With a mean-field microkinetic model on r2SCAN+rVV10//rev-vdW-DF2 (worse than guessing on published processes), we obtain for thermal ALD of TiAl on Al-terminated γ-TiAl(110) from Ti(N(CH3)2)4, then AlH(CH3)2 (doses: 10 Pa for 2 s then 100 Pa for 10 s, with 5 s purges) (remark: this model missed its lab check; the model has no sink for the precursor's carbon, so any that stays limits growth; some by-products' volatility is assumed; saturation is unsure, as dense layers rebuild the surface; the slab's lower magnetic state isn't used; growth, off the film's composition, with solid AlN favoured; the co-reactant alone keeps depositing its own metal; not yet steady) a net Ti growth per cycle (300 °C) of 0.33 atoms/nm².